Pu<sub>2</sub>NpNa<sub>3</sub>Se<sub>6</sub> [No. 12]; r2SCAN+rVV10; mean Bader charge (Na) 0.86 e; mean Bader charge (Np) 1.79 e; mean Bader charge (Pu) 1.72 e; mean Bader charge (Se) -1.30 e
ZnCo<sub>2</sub>Nb [No. 225]; r²SCAN; mean Bader charge (Nb) 1.06 e; mean Bader charge (Co) -0.52 e; mean Bader charge (Zn) -0.02 e
GaZnMg<sub>2</sub> [No. 123]; r²SCAN; mean Bader charge (Mg) 1.55 e; mean Bader charge (Zn) -1.52 e; mean Bader charge (Ga) -1.58 e
RhRuLa<sub>2</sub>P<sub>2</sub>O<sub>2</sub> [No. 115]; r²SCAN; mean Bader charge (La) 2.01 e; mean Bader charge (Ru) -0.07 e; mean Bader charge (Rh) -0.26 e; mean Bader charge (P) -0.50 e; mean Bader charge (O) -1.34 e
RhCr<sub>2</sub>RbO<sub>8</sub> [No. 12]; r²SCAN; mean Bader charge (Rb) 0.92 e; mean Bader charge (Cr) 2.17 e; mean Bader charge (Rh) 1.65 e; mean Bader charge (O) -0.86 e
alpha-Sm2S3 [Pnma]; r²SCAN; mean Bader charge (Sm) 1.95 e; mean Bader charge (S) -1.30 e
PtS<sub>4</sub>F [No. 2]; r2SCAN+rVV10; mean Bader charge (Pt) 0.30 e; mean Bader charge (S) 0.09 e; mean Bader charge (F) -0.66 e
BiNaRbF<sub>6</sub> [No. 163]; r²SCAN; mean Bader charge (Rb) 0.94 e; mean Bader charge (Na) 0.91 e; mean Bader charge (Bi) 2.53 e; mean Bader charge (F) -0.73 e